Computed values

At the HSE06 on r²SCAN geometries level, an O atom (bonded to 2 In and 2 Zn at 1.97 to 2.18 Å) in amorphous InGaZnO_x (In/Ga/Zn molar ratio 4/2/3) (defect-free, quenched sample 6) (remark: such values missed their lab check; a learned potential made the glass) shows a quadrupole coupling C_Q of ¹⁷O of 2.47 MHz. At the harmonic transition-state theory on RPBE//rev-vdW-DF2 level, CH3C(CH)(O)O(a) → CH3C(O)O(a) + CH(a) on the ruthenium (10-11) surface shows a log10 of the forward rate constant in s⁻¹ (200 °C) of 11.1, a log10 of the forward rate constant in s⁻¹ (300 °C) of 11.5, a log10 of the forward rate constant in s⁻¹ (400 °C) of 11.8 and a log10 of the backward rate constant in s⁻¹ (300 °C, per site at unit coverages) of -6.9. At the r²SCAN+rVV10 level, AlN in the flat-layer P6_3/mmc-type hexagonal structure (planarity imposed), with Zn on 4.17% and Ti on 4.17% of cation sites (stress-free, one quasi-random Al44Zn2Ti2N48 cell) (remark: not checked against measurements) shows an energy relative to the wurtzite phase of 199.6 meV per formula unit. According to r²SCAN-D4//PBE0-D3(BJ), the gas-phase reaction TeH(tBu) → Te + isobutane (remark: not checked against measurements; spin-orbit coupling is treated only roughly) has a reaction enthalpy at 298 K of 74.5 kJ/mol.